optPBE-vdW run on K2CuP (Cmcm), Ni substituting for Cu, 1 in 8 (remark: doubtful: it includes the strain energy of another functional's geometry) finished: substitution energy = 0.56 eV
SevenNet-l3i5 (machine-learned potential) run on L21 GaMnRu₂, point defect In_Ga, 1-in-8 replacement (remark: not the ground state) finished: substitution energy = 1.11 eV
r2SCAN+SOC run on In2Ga3AlSb6 (P-4m2), Si substituting for Sb (site 1 of 3), 1 in 12 finished: substitution energy = 1.17 eV
SevenNet-0+D3(BJ) (machine-learned potential) run on AgAuF₅ (No. 15), point defect Cd_Ag, 1-in-4 replacement finished: substitution energy = -3.21 eV
PET-OMat-S (machine-learned potential) run on CuSn2As3 (Cc), S substituting for As (site 2 of 3), 1 in 18 finished: substitution energy = -0.03 eV
BEEF-vdW run on InGa2 (Fd-3m), Hg substituting for In, 1 in 8 (remark: doubtful) finished: substitution energy = 0.21 eV
HSE06 hybrid DFT run on Au₃Co₂Hf₃ (No. 189), point defect Li_Au, 1-in-9 replacement (remark: doubtful: it includes the strain energy of another functional's geometry) finished: substitution energy = 0.78 eV
HSE06 hybrid DFT run on BiLaO₄ (No. 14), point defect S_O (site 4 of 4), 1-in-16 replacement finished: substitution energy = 2.26 eV
PET-OMat-S (machine-learned potential) run on tetragonal Si₂Y, point defect Ti_Y, 1-in-10 replacement finished: substitution energy = 1.78 eV
DFT-LDA run on CNbTi (No. 160), point defect P_C (site 2 of 2), 1-in-8 replacement (remark: doubtful: it includes the strain energy of another functional's geometry) finished: substitution energy = 0.82 eV
PET-OMat-S (machine-learned potential) run on C15 TaV2 (Fd-3m), Ti substituting for V, 1 in 16 finished: substitution energy = 0.50 eV
r2SCAN+D3(BJ)-ATM run on rock-salt ZrC (Fm-3m), Ag substituting for Zr, 1 in 16 finished: substitution energy = 7.32 eV
HSE06 hybrid DFT run on Mg₃Pb₄S₃Se₄ (No. 8), point defect As_Se (site 4 of 4), 1-in-12 replacement finished: substitution energy = 1.94 eV
BEEF-vdW run on AlHfPd₆ (No. 123), point defect Zn_Pd (next to 4 Hf and 8 Pd), 1-in-24 replacement (remark: doubtful: it includes the strain energy of another functional's geometry) finished: substitution energy = -0.01 eV
HSE06 hybrid DFT run on PtS (No. 84), point defect Ir_Pt (site 1 of 3), 1-in-16 replacement finished: substitution energy = 1.40 eV
HSE06 hybrid DFT run on As₃In₇P₃Sb (No. 44), point defect Te_P (site 2 of 3), 1-in-6 replacement (remark: doubtful: it includes the strain energy of another functional's geometry) finished: substitution energy = 0.66 eV